DFT results

[PBE] Pb2Pd3As (space group R-3m): density of states within about 0.2 eV of the Fermi level = 0.355 states/eV per atom